{"compound": "single gas-phase pair of neutral In atoms", "system": "lowest electronic state found, relative to the separate atoms", "method": "scalar-relativistic MP2", "remark": "not checked against measurements", "interatomic potential energy U(r) at r = 2.6 Å [eV]": -1.118}
{"compound": "pair of neutral Br and Mo atoms in vacuum", "system": "lowest electronic state found, relative to the separate atoms", "method": "scalar-relativistic Hartree-Fock", "remark": "not checked against measurements", "interatomic potential energy U(r) at r = 2.2 Å [eV]": -1.277}
{"compound": "pair of neutral H and Pd atoms in vacuum", "system": "lowest electronic state found, relative to the separate atoms", "method": "scalar-relativistic Hartree-Fock", "remark": "not checked against measurements", "interatomic potential energy U(r) at r = 1.2 Å [eV]": 0.200, "interatomic potential energy U(r) at r = 1.3 Å [eV]": -0.742}
{"compound": "pair of neutral Al and Os atoms in vacuum", "system": "lowest electronic state found, relative to the separate atoms", "method": "scalar-relativistic Hartree-Fock", "remark": "not checked against measurements; lacks spin-orbit coupling, which matters here", "interatomic potential energy U(r) at r = 0.9 Å [eV]": 182.8, "interatomic potential energy U(r) at r = 1 Å [eV]": 116.0, "interatomic potential energy U(r) at r = 1.1 Å [eV]": 74.30, "interatomic potential energy U(r) at r = 1.2 Å [eV]": 48.60, "interatomic potential energy U(r) at r = 1.3 Å [eV]": 31.97, "interatomic potential energy U(r) at r = 1.4 Å [eV]": 20.92}
{"compound": "pair of neutral Na and Hf atoms in vacuum", "system": "lowest electronic state found, relative to the separate atoms", "method": "scalar-relativistic MP2", "remark": "not checked against measurements", "interatomic potential energy U(r) at r = 0.25 Å [eV]": 7561.7, "interatomic potential energy U(r) at r = 0.3 Å [eV]": 4840.6, "interatomic potential energy U(r) at r = 0.35 Å [eV]": 3201.7, "interatomic potential energy U(r) at r = 0.4 Å [eV]": 2206.9, "interatomic potential energy U(r) at r = 0.45 Å [eV]": 1572.1, "interatomic potential energy U(r) at r = 0.5 Å [eV]": 1142.7}
{"compound": "pair of neutral B and Cs atoms in vacuum", "system": "lowest electronic state found, relative to the separate atoms", "method": "scalar-relativistic LDA", "remark": "not checked against measurements", "interatomic potential energy U(r) at r = 2 Å [eV]": -0.029, "interatomic potential energy U(r) at r = 2.2 Å [eV]": -0.891, "interatomic potential energy U(r) at r = 2.4 Å [eV]": -1.291}
{"compound": "pair of neutral Ca and Hf atoms in vacuum", "system": "lowest electronic state found, relative to the separate atoms", "method": "scalar-relativistic ωB97M-V", "remark": "not checked against measurements; lacks spin-orbit coupling, which matters here", "interatomic potential energy U(r) at r = 1 Å [eV]": 142.7, "interatomic potential energy U(r) at r = 1.1 Å [eV]": 93.35, "interatomic potential energy U(r) at r = 1.2 Å [eV]": 61.97, "interatomic potential energy U(r) at r = 1.3 Å [eV]": 41.76, "interatomic potential energy U(r) at r = 1.4 Å [eV]": 28.38, "interatomic potential energy U(r) at r = 1.5 Å [eV]": 19.40}
{"compound": "pair of neutral S and Cu atoms in vacuum", "system": "lowest electronic state found, relative to the separate atoms", "method": "scalar-relativistic PBE0", "remark": "not checked against measurements", "interatomic potential energy U(r) at r = 1.8 Å [eV]": -2.258}
{"compound": "pair of neutral F and Tc atoms in vacuum", "system": "lowest electronic state found, relative to the separate atoms", "method": "scalar-relativistic Hartree-Fock", "remark": "not checked against measurements", "interatomic potential energy U(r) at r = 0.5 Å [eV]": 783.1, "interatomic potential energy U(r) at r = 0.6 Å [eV]": 427.3, "interatomic potential energy U(r) at r = 0.7 Å [eV]": 234.6, "interatomic potential energy U(r) at r = 0.8 Å [eV]": 133.5, "interatomic potential energy U(r) at r = 0.9 Å [eV]": 79.16, "interatomic potential energy U(r) at r = 1 Å [eV]": 48.48}
{"compound": "an isolated pair of neutral N and Rh atoms", "system": "lowest electronic state found, relative to the separate atoms", "method": "scalar-relativistic LDA", "remark": "not checked against measurements", "interatomic potential energy U(r) at r = 0.45 Å [eV]": 859.7, "interatomic potential energy U(r) at r = 0.5 Å [eV]": 638.0, "interatomic potential energy U(r) at r = 0.6 Å [eV]": 351.4, "interatomic potential energy U(r) at r = 0.7 Å [eV]": 188.5, "interatomic potential energy U(r) at r = 0.8 Å [eV]": 100.5, "interatomic potential energy U(r) at r = 0.9 Å [eV]": 52.83}
{"compound": "pair of neutral N and S atoms in vacuum", "system": "lowest electronic state found, relative to the separate atoms", "method": "scalar-relativistic ωB97M-V", "remark": "not checked against measurements", "interatomic potential energy U(r) at r = 0.35 Å [eV]": 786.3, "interatomic potential energy U(r) at r = 0.4 Å [eV]": 558.2, "interatomic potential energy U(r) at r = 0.45 Å [eV]": 408.9, "interatomic potential energy U(r) at r = 0.5 Å [eV]": 308.5, "interatomic potential energy U(r) at r = 0.6 Å [eV]": 189.1, "interatomic potential energy U(r) at r = 0.7 Å [eV]": 118.1}
{"compound": "an isolated pair of neutral Cu and Ag atoms", "system": "lowest electronic state found, relative to the separate atoms", "method": "scalar-relativistic r2SCAN", "remark": "not checked against measurements", "interatomic potential energy U(r) at r = 2.2 Å [eV]": -1.844}